{"formula": "elementary step RhCl(CO)2* + H* → Rh(CO)2* + HCl* on Rh(111)", "xc": "harmonic transition-state theory on r²SCAN+rVV10//rev-vdW-DF2", "remark": "the same calculation in rev-vdW-DF2 missed its lab check on barriers; a ligand is bound by another atom than usual; no saddle, and the path may rise further; the slab's lower magnetic state isn't used", "log10 of the backward rate constant in site⁻¹ s⁻¹ at 300 °C and unit coverages": 9.5}
{"formula": "reaction 2 Ni(s) + O2(g) → 2 NiO(s)", "xc": "rev-vdW-DF2", "remark": "not checked against measurements", "E_elec(products) − E_elec(reactants) [eV]": -2.99, "Gibbs free energy of reaction at 200 °C and 1 bar partial pressure of each gas [eV]": -2.14, "Gibbs free energy of reaction at 300 °C and 1 bar partial pressure of each gas [eV]": -1.96, "Gibbs free energy of reaction at 400 °C and 1 bar partial pressure of each gas [eV]": -1.79}
{"formula": "the transition state for diffusion of O into the Si-terminated tetragonal WSi2(112) surface", "case": "the most weakly bound atom of an adsorbed layer of 4.8 O atoms/nm² (4 per cell), with the others left on the surface, between its most stable site up to 2.15 Å deep and that 2.15 to 4.3 Å deep", "xc": "rev-vdW-DF2", "maximum displacement of a substrate atom due to all O atoms in the supercell [Å]": 0.84, "substrate deformation energy per supercell caused by all its O atoms [eV]": 3.22}
{"formula": "otherwise bare GaN(10-10)", "case": "reaction H2(g) + Cl* → H* + HCl(g) (exchange with a surface group; the molecule's H atom bonds to the surface group's Cl atom, and the rest of the molecule stays on the surface) at a surface Ga atom, a neighbouring N bears H, 1.32 nm² cell", "xc": "RPBE//r²SCAN+rVV10", "remark": "not checked against measurements; the products lie above the transition state; the saddle covers only part of the step", "E_a from the adsorbed state [eV]": 0.55, "relative energy of the transition state (zero = separated reactants) [eV]": 0.61, "energetic span of the reaction path, desorption included (largest rise from any state to a later one) [eV]": 0.94}
{"formula": "encounter complex of RhH(PF3)3 and NH3 en route to the oxidative-addition product RhH2(NH2)(PF3)3 in the gas phase", "case": "singlet", "xc": "PBE0-D3(BJ)//ωB97X-D3(BJ)", "remark": "not checked against measurements", "enthalpy relative to the separated reactants at 298 K [kJ/mol]": -87.8}
{"formula": "orthorhombic diantimony triselenide", "sg": "Pnma", "case": "barium-for-antimony substitution (BaSb), on the 4c site with 6 Se neighbours at a mean 2.95 Å", "xc": "DD-RSH-CAM", "remark": "this method missed its lab check", "E(+1/-1) - E_VBM [eV]": 0.32, "E_CBM - E(+1/-1) [eV]": 1.05}
{"formula": "polar Pca2₁ phase of HfO2 with 6.25 cat.% Gd and compensating vacancies on 1.56% of O sites", "case": "clamped to the polar phase's (111) plane at -3% biaxial strain, in its own lowest orientation, one quasi-random Hf30Gd2O63 cell", "xc": "r²SCAN+rVV10", "average Bader charge of Gd [e]": 2.20, "average Bader charge of Hf [e]": 2.72, "average Bader charge of O [e]": -1.36}
{"formula": "bare NiSi(010), in the setting Pnma, whose b is the shortest axis", "case": "C atom (bonded to H and 2 C; one of 2 alike) of intact adsorbed CoCp2, coverage 0.89 per nm²", "xc": "RPBE ΔSCF on r²SCAN+rVV10 geometries", "remark": "its lab check passed, but had no case like this; the thin slab distorts; the surface is metastable, as it has a lower form; partly dissociated, with a bond stretched by over 18%; a bond of the surface opens", "C 1s binding energy (referenced to the Fermi level, calibrated to one measured line) [eV]": 284.13}